Calculated properties

Within GGA-PBEsol, Mg₂Ni₃Si Laves phase is found to have an electronic DOS in a window of about ±0.2 eV centered on the Fermi energy of 0.390 states/eV per atom.
Within HSE, Pt2ZnGe2 (space group P-3m1) (at 6 GPa) is found to have an electronic DOS in a window of about ±0.2 eV centered on the Fermi energy of 0.221 states/eV per atom.
Sr₂Pt₄AgSb₃ (space group P4̄m2) was studied in rVV10 (remark: doubtful), where its electronic DOS in a window of about ±0.2 eV centered on the Fermi energy equals 0.396 states/eV per atom.
fluorite-type americium(IV) oxide was studied in LDA+U (remark: doubtful), where its electronic DOS in a window of about ±0.2 eV centered on the Fermi energy equals 0.560 states/eV per atom, its avg. Fermi velocity v_F equals 3.122 10⁵ m/s and its spin polarization near the Fermi level equals 100 %.
Within LDA, AgGa6Sn (space group P4/mmm) is found to have an electronic DOS in a window of about ±0.2 eV centered on the Fermi energy of 0.394 states/eV per atom.
PdNiAu6 (space group I4/mmm) (+2% biaxial strain in the (001) plane, other dimensions held) was studied in GGA-PBEsol, where its electronic DOS in a window of about ±0.2 eV centered on the Fermi energy equals 0.518 states/eV per atom, its elastic strain energy equals 13.09 meV/atom and its average in-plane stress (tensile positive) equals 6.561 GPa.
MnAuNiAl (space group Pmmm) was studied in HSE (remark: not the ground state; doubtful: it relaxed to a cell whose proportions differ from the given one's by over 8%), where its electronic DOS in a window of about ±0.2 eV centered on the Fermi energy equals 0.236 states/eV per atom, its spin polarization near the Fermi level equals -5.43 % and its maximum local spin moment equals 4.278 μ_B.
Co₂Ga₂Se₅ (space group P3̄m1) (on the lattice of Mn2Ga2Se5) was studied in HSE, where its electronic DOS in a window of about ±0.2 eV centered on the Fermi energy equals 0.131 states/eV per atom and its maximum local spin moment equals 1.482 μ_B.
Within LDA, Ni₆IrPt (space group P4/mmm) is found to have an electronic DOS in a window of about ±0.2 eV centered on the Fermi energy of 1.792 states/eV per atom, a spin polarization near the Fermi level of -18.39 % and a maximum local spin moment of 0.462 μ_B.
Within r²SCAN, CaIr₂In₂ (space group I4/mmm) (+3% uniaxial strain along [001]) is found to have an electronic DOS in a window of about ±0.2 eV centered on the Fermi energy of 0.436 states/eV per atom, an elastic strain energy of 5.062 meV/atom and a uniaxial stress σ (positive in tension) of 2.552 GPa.
Within SOGGA, V₄Mo₃Ru₂ (space group P3̄m1) (at 2 GPa) is found to have an electronic DOS in a window of about ±0.2 eV centered on the Fermi energy of 0.688 states/eV per atom.
TiNi6Zn (space group P-6m2) was studied in r²SCAN, where its electronic DOS in a window of about ±0.2 eV centered on the Fermi energy equals 0.864 states/eV per atom, its spin polarization near the Fermi level equals -55.59 % and its maximum local spin moment equals 0.196 μ_B.